DFT results

* tetragonal Ba2IrAgN (space group P4/mmm, #123), carbon incorporated on the nitrogen sublattice, 1 in 6: PBEsol substitution energy 1.72 eV
* tetragonal AgSn2 (space group I4/mmm, #139), gallium incorporated on the tin sublattice, 1 in 18: PET-OMat-S (machine-learned potential) (remark: doubtful: it relaxed to a cell whose proportions differ from the given one's by over 8%) substitution energy 0.15 eV
* cubic Ni3Ga7 (space group Im-3m, #229), palladium incorporated on the nickel sublattice, 1 in 12: r²SCAN+rVV10 substitution energy -0.29 eV
* cation-ordered rocksalt Li3NbO4, manganese incorporated on the lithium sublattice, 1 in 12: HSE06 (remark: doubtful: it includes the strain energy of another functional's geometry) substitution energy 2.37 eV
* monoclinic SbAsTe3 (space group C2/m, #12), silicon incorporated on the antimony sublattice, 1 in 6: LDA (remark: doubtful: it includes the strain energy of another functional's geometry) substitution energy 0.62 eV
* trigonal GaAl2P3 (space group P31m, #157), tin incorporated on the gallium sublattice, 1 in 6: PBEsol substitution energy 1.57 eV
* cubic Pd2P (space group Fm-3m, #225), platinum incorporated on the palladium sublattice, 1 in 16: optB88-vdW (remark: doubtful: it includes the strain energy of another functional's geometry) substitution energy 0.12 eV
* orthorhombic Mg2PN3 (space group Cmc2_1, #36), iron incorporated on the phosphorus sublattice, 1 in 6: r2SCAN (remark: doubtful) substitution energy 4.60 eV